Benchmark for Ga4O3(BO3)2 (C2/m)

Band gap
- calculated, HSE: 5.32 eV
- calculated, r²SCAN: 4.12 eV
- expt.: 4.46 eV (powder, sol-gel synthesis)